Simulation summary

Compound  Case  Method  Remark  Shortest bond from adsorbate Ru to surface Al [Å]
Ru(EtCp)2 adsorbed on bare RuAl(110)  coverage 1.00 per nm², intact  vdW-DF2  partly dissociated, with a bond stretched by over 18%; at best metastable, as a reacted form is lower in r2SCAN+rVV10  2.58